First-principles data

According to r2SCAN, triclinic Cr₂MnCuO₆ in P1 has a signed distance to the hull of all other phases (positive above) of 27 meV per atom.
At the r²SCAN+U level, orthorhombic Mn₃Ca₂Sr₂O₉ in Imm2 shows a V/N of 12 Å³ per atom.
At the r2SCAN level, rhombohedral Co₅Nb₃Hf₂ in R3̄m shows a theoretical density of 10.22 g/cm³, a signed distance to the hull of all other phases (positive above) of 21 meV per atom, a cohesive energy (E_coh) of 5.79 eV/atom and a density of states at the Fermi level of 0.52 per eV per atom.
At the r²SCAN+rVV10 level, orthorhombic Al₃Ni₂Co₃Zr₄ in Amm2 shows a theoretical density of 6.96 g/cm³, a signed distance to the hull of all other phases (positive above) of 102 meV per atom, a cohesive energy (E_coh) of 5.45 eV/atom and a density of states at the Fermi level of 0.77 per eV per atom.
According to r²SCAN+U, quadruple perovskite TmCu3Fe4O12 in Im-3 has an E_form of -1.6 eV/atom.
According to r2SCAN, LuRh3C in Pm-3m has a B0 of 224 GPa.
At the HSE06 level, tetragonal InPb₂Br₄Cl in I4/mcm shows a calculated electronic band gap of 3.2 eV.
At the PBE level, monoclinic FeMgLa₂O₆ in P2₁/c shows an E_form of -2.7 eV/atom.
According to r2SCAN, cubic PbPdTh in F4̄3m has a theoretical density of 11.33 g/cm³ and a cohesive energy (E_coh) of 5.10 eV/atom.
At the PBE level, cubic CuMn₃C in Pm3̄m shows a V/N of 12 Å³ per atom.
According to HSE06, hexagonal Cu₂YKP₂ in P6₃/mmc has a V/N of 20 Å³ per atom.
At the r²SCAN+U level, Na5Ti3O8 in F222 (remark: the magnetic order is undecided) shows a largest site-resolved magnetic moment of 0.35 μ_B, a spontaneous magnetization of 0.07 T and an energy gain of the FM state over the most stable alternative spin configuration of 0.0 meV per magnetic atom.